DFT results

formula & symmetry & system & method & remark & result \\
\hline
tetragonal Sr2CaLaIr & P4/mmm & - & HISS & - & density of states within about 0.4 eV of the Fermi level 0.607 states/eV per atom \\
triclinic TlPb5Sn2S4Se4 & P1 & close pair & PBEsol & - & interaction energy of the pair (negative for attraction) -0.012 eV \\
tetragonal Ga4NP2As & P-4m2 & substitutional Sn on the P site (Sn_P), 1 in 8 & SCAN+rVV10 & doubtful: it includes the strain energy of another functional's geometry & substitution energy 2.28 eV \\
monoclinic copper(I) telluride & C2/m & neutral Te-on-Cu antisite (Te_Cu) (11-fold site), 24-atom cell & rVV10 & - & density of states within about 0.4 eV of the Fermi level 0.316 states/eV per atom \\
Ba2AuSb & Fm-3m & - & r2SCAN & - & bulk modulus 34 GPa \\
(101)-oriented tetragonal ordered CoIn0.2Al0.8 surface & P4/mmm & 11.1 Å film & PBEsol & - & density of states within about 0.2 eV of the Fermi level 0.647 states/eV per atom; largest spin moment on one atom 1.487 μB \\
SrMnP & P4/nmm & neutral O interstitial, 24-atom cell & PBEsol & - & largest shift of a host atom 0.229 Å \\
trigonal SrCa2Te3 & P-3m1 & - & PBEsol & - & lowest optical phonon at the zone centre (negative if imaginary) 68.92 cm⁻¹ \\